First-principles data

compound; space group; case; method; nearest-neighbor distance of Zn in bulk, q = +2 [Å]; q_Löwdin(Zn), bulk, defect charge +2 [e]
GaAs; F-43m; interstitial Zn at the perfect screw dislocation, Burgers vector 1/2⟨110⟩, line along ⟨110⟩, core structure: glide set, reconstructed with a double period, one defect per 16.0 Å of line; DFT (r2SCAN); 2.51; 1.40